Calculated properties

r2SCAN+rVV10 gives C22H10Cl4N2 (space group P-1) an energy offset between the first and second valence bands of 1.03 eV.

r2SCAN+rVV10 gives Rb3MgCd2Br9 (space group P-3m1) an energy offset between the first and second valence bands of 0.00 eV.

r2SCAN predicts that ScZr3F15 (space group R-3c) has an energy offset between the first and second valence bands of 0.00 eV.

r2SCAN+rVV10 gives RbAu2As (space group Cmcm) an energy offset between the first and second valence bands of 0.00 eV.

r2SCAN+rVV10 gives NaHS4 (space group P-1) an energy offset between the first and second valence bands of 0.49 eV.

r2SCAN+rVV10 predicts that K2PtAs2 (space group Cmcm) has an energy offset between the first and second valence bands of 0.92 eV.

r2SCAN predicts that Na2(SH)I (space group P21/m) has an energy offset between the first and second valence bands of 0.00 eV.

r2SCAN+rVV10 gives KTl2BrF2 (space group P21/m) an energy offset between the first and second valence bands of 0.44 eV.

r2SCAN gives MgTaVO6 (space group P42nm) an energy offset between the first and second valence bands of 0.21 eV.

r2SCAN+rVV10 predicts that SrAg2Br4 (space group C2/m) has an energy offset between the first and second valence bands of 0.02 eV.

r2SCAN predicts that Na3AcO3 (space group Pm-3m) has an energy offset between the first and second valence bands of 0.00 eV.

r2SCAN predicts that Ag2HgF8 (space group P4/mcc) has an energy offset between the first and second valence bands of 0.00 eV.

r2SCAN+rVV10 predicts that LiTlHgS2 (space group C2/m) has an energy offset between the first and second valence bands of 0.16 eV.

r2SCAN gives VO2F (space group P1) an energy offset between the first and second valence bands of 0.01 eV.

r2SCAN+rVV10 predicts that Ba4TeSeS2 (space group P2/m) has an energy offset between the first and second valence bands of 0.03 eV.

r2SCAN predicts that Ca4Bi6O13 (space group Amm2) has an energy offset between the first and second valence bands of 0.25 eV.

r2SCAN gives RbLiOsO4 (space group I-4) an energy offset between the first and second valence bands of 2.23 eV.

r2SCAN+rVV10 gives CsAs (space group P-62m) an energy offset between the first and second valence bands of 0.02 eV.

r2SCAN+rVV10 predicts that K3Y3TiS8 (space group R-3m) has an energy offset between the first and second valence bands of 0.00 eV.

r2SCAN+rVV10 predicts that BaMgCdBi2 (space group P3m1) has an energy offset between the first and second valence bands of 0.00 eV.

r2SCAN+rVV10 gives MgGa2Se4 (magnesium gallium selenide) (space group R-3m) an energy offset between the first and second valence bands of 0.00 eV.

r2SCAN predicts that Pb2UTeO8 (space group P21/c) has an energy offset between the first and second valence bands of 0.19 eV.

r2SCAN+rVV10 predicts that In7Br9 (space group Pa-3) has an energy offset between the first and second valence bands of 0.00 eV.

r2SCAN predicts that Cs2LiIrH6 (space group P-3m1) has an energy offset between the first and second valence bands of 0.00 eV.

r2SCAN predicts that TlRhF4 (space group C2/c) has an energy offset between the first and second valence bands of 0.02 eV.

r2SCAN gives Sr2ZnMoO6 (space group P21/c) an energy offset between the first and second valence bands of 0.00 eV.

r2SCAN+rVV10 gives C6H6O2S (space group P21/c) an energy offset between the first and second valence bands of 0.00 eV.

r2SCAN gives Pb2(CO3)Cl2 (lead carbonate chloride) (space group P4/mbm) an energy offset between the first and second valence bands of 0.00 eV.

r2SCAN+rVV10 gives K3Na2GaBr6 (space group C2/m) an energy offset between the first and second valence bands of 1.15 eV.

r2SCAN+rVV10 predicts that RbBaNbSe4 (space group P21/m) has an energy offset between the first and second valence bands of 0.03 eV.

r2SCAN gives Ba6Si2O (space group P21/c) an energy offset between the first and second valence bands of 0.00 eV.

r2SCAN gives SrPtUO6 (space group P-31c) an energy offset between the first and second valence bands of 0.00 eV.